First-principles data

Crystal & Case & Theory & Remark & Energy difference ΔE relative to the bulk tetragonal rutile (P42/mnm) phase [meV per cation] \\
\hline
a free-standing (001) film of 16 cation layers cut from rutile (P42/mnm) TiO2 & bare & PBEsol on r2SCAN+rVV10 geometries & not checked against measurements; these methods wrongly put other TiO2 phases below rutile & 221.3 \\